antifluorite Cu<sub>2</sub>Te (under 3 GPa) was studied in PET-OMat-S (machine-learned potential), where its lowest optical phonon at the zone centre (negative if imaginary) equals 102.5 cm⁻¹.

Within DFT (r2SCAN), an atomically thin sheet of VFeI<sub>6</sub> is found to have a work function of 5.66 eV.

Within r2SCAN+D3(BJ), BPO<sub>4</sub> (P3<sub>2</sub>21) (under 15 GPa) is found to have a calculated smallest direct gap of 8.779 eV.

MgZnO2 (R-3m) (+2.4% uniaxial strain along [0001], other dimensions held) was studied in PBE0@PBE, where its calculated band gap equals 4.64 eV. As measured, Mg0.5Zn0.5O (alloy) has a band gap of 4.5 eV (film, metastable solid solution).

PdNiSi2 (P21/m) (-0.75% biaxial strain in the (001) plane) was studied in PW91, where its volume equals 13.7 Å³/atom.

Within DFT-PBE, an atomically thin sheet of Ge<sub>4</sub>SeS<sub>7</sub> (remark: doubtful) is found to have an electron affinity of 5.59 eV.

Within SCAN, PtZnAl2 (P-3m1) is found to have a density of states within about 0.2 eV of the Fermi level of 0.422 states/eV per atom and a mean Fermi velocity of 8.688 10⁵ m/s.

InAlPSb (R3m) (+2% biaxial strain in the (0001) plane, other dimensions held) was studied in DFT-PBEsol, where its lowest optical phonon at the zone centre (negative if imaginary) equals 51.30 cm⁻¹.

CuAlW<sub>2</sub>O<sub>8</sub> (C2/c) was studied in DFT-PBEsol, where its density equals 7.814 g/cm³, its mean distance to the nearest neighbour equals 1.873 Å, its lattice constant a equals 9.073 Å, its lattice constant b equals 11.22 Å, its lattice constant c equals 4.894 Å and its β of the conventional cell equals 90.31 °.

Ta<sub>2</sub>WRu (P4/mmm) (uniaxially strained by +1.5% along [110]) was studied in DFT (LDA), where its calculated band gap equals 0.00 eV.

Within PET-MAD-S 1.6+D3(BJ) (machine-learned potential), Ti3SiO8 (P2/m) is found to have a volume of 9.7 Å³/atom.

Within PBE+U, KSrCrO3 (Cmce) is found to have an energy of formation of -2.29 eV/atom.

Within DFT-PBEsol, GaAl<sub>2</sub> (C2/c) (under 8 GPa) is found to have a density of states within about 0.2 eV of the Fermi level of 0.359 states/eV per atom.

Within PET-OMat-S (machine-learned potential), VNi<sub>3</sub>Si<sub>8</sub> (Cmmm) (remark: without LO-TO splitting) is found to have a top optical phonon of 415 cm-1.

Within PET-MAD-S 1.6 (machine-learned potential), Hf<sub>3</sub>Zr<sub>2</sub>N<sub>5</sub> (R-3m) is found to have a bulk modulus of 219 GPa.

Within DFT (r2SCAN), PdMn2 (P-3m1) (remark: not the ground state) is found to have a density of states within about 0.2 eV of the Fermi level of 0.486 states/eV per atom, a mean Fermi velocity of 4.446 10⁵ m/s, a spin polarisation near the Fermi level of -38.76 % and a largest spin moment on one atom of 3.765 μB.

Within vdW-DF-cx, BaSrRu<sub>2</sub>O<sub>6</sub> (Amm2) (uniaxially strained by +0.5% along [001]) is found to have a calculated band gap of 0.00 eV.

antifluorite Mg<sub>2</sub>Si was studied in DFT-PBEsol, where its density equals 2.018 g/cm³, its mean distance to the nearest neighbour equals 2.737 Å, its lattice constant a equals 6.320 Å and its mean distance from the Si site to its 8 nearest neighbours equals 2.737 Å. Measurements on it find a density of 2 g/cm³ (antifluorite) and a = 6.39 Å (β, cubic, precipitate phase in Al-Mg-Si alloys).

Within HSE06@PBE, an atomically thin sheet of HfSeO (remark: doubtful) is found to have an ionization energy of 3.90 eV.

Hg<sub>4</sub>S<sub>2</sub>SeTe (P3m1) was studied in DFT-PBE (remark: doubtful), where its energy of formation equals -0.12 eV/atom.

Al3PAs2 (Imm2) was studied in revPBE, where its hole mass (harmonic mean over directions) equals 0.263 m_e.

Within PBEsol+D3(BJ), Ga<sub>3</sub>P<sub>2</sub>As (P3m1) is found to have a volume of 20.9 Å³/atom.

Within DFT-PBEsol, orthorhombic Sb2TiAlO6 (Pmm2) (at 7.5 GPa) is found to have a longest distance from Al to its first shell of neighbours of 1.893 Å and a change in volume of -7.286 %.

Within MACE-MPA-0 (machine-learned potential), AlGaN2 (P3m1) (at 3 GPa) is found to have a volume of 11.0 Å³/atom.